First-principles data

Formula	Symmetry	Case	Functional	Remark	Highest Γ-point phonon frequency [cm⁻¹]
RbRhO₂	R-3m	-	DFT-PBEsol	without LO-TO splitting	497
V₂AuCu	P4/mmm	-	DFT-PBEsol	without LO-TO splitting	268
MgZn₂Sb₂	P-3m1	-	hybrid DFT (HSE06)	without LO-TO splitting	203
Cs₂LiBiBr₆	Fm-3m	-	DFT-PBEsol	without LO-TO splitting	213
SrZrCu₂Zn₂	P-3m1	-	hybrid DFT (HSE06)	without LO-TO splitting	196
Ga₂Al₂N₃As	P3m1	at 5 GPa	PET-MAD-S 1.6 (machine-learned potential)	without LO-TO splitting	725
BaMg₄Pb₂Si	P4/mmm	-	DFT (r2SCAN)	without LO-TO splitting	272
Pb₄SSe₂Te	R3m	at 2 GPa	SevenNet-0 (machine-learned potential)	without LO-TO splitting	190
CdZn₃S₂Se₂	Amm2	on the lattice of MgZn3S2Se2	DFT (r2SCAN)	without LO-TO splitting	315
ordered Mo₀.₅W₀.₅Si₂	Cmmm	on the lattice of MoWGe4	DFT-PBEsol	without LO-TO splitting	363
Sn₅GeSi₄C₂	Cm	+1% biaxial strain in the (001) plane	DFT-PBEsol	without LO-TO splitting	771
MoTaNbC₃	P4mm	-	PET-OMat-S (machine-learned potential)	without LO-TO splitting	615